Computed values

TiSi2P2SeS(1 0 0) surface (#62) / r²SCAN / E_surf 0.0 J/m²
KPtGa4Ge2(1 0 0) surface (#25) / r2SCAN+rVV10 / E_surf 0.8 J/m²
HgScInSnS6(0 1 0) surface (#13) / r2SCAN+rVV10 / E_surf 0.5 J/m²
MgZrRh2(10-12) surface (#194) / r²SCAN / E_surf 1.6 J/m²
V2Mo2C3(2 0 1) surface (#12) / r²SCAN / E_surf 2.3 J/m²
Co2B(3 3 2) surface (#140) / r²SCAN / E_surf 2.8 J/m²
GeSeS(0 1 1) surface (#24) / r2SCAN+rVV10 / E_surf 0.6 J/m²
MnAl7Nb8O31F(1 0 0) surface (#8) / r²SCAN (remark: may be polar) / E_surf 0.9 J/m²